DFT results

formula, symmetry, system, functional, remark, electron effective mass [m_e]
C4H6, "C2/m, #12", "(001) biaxial strain, ε_∥ = -2.25%, ε_⊥ = 0", HISS, -, 0.63
C2N4Si, "Pn-3m, #224", under biaxial strain of +1% in the (001) plane, mBJ, doubtful, 1.42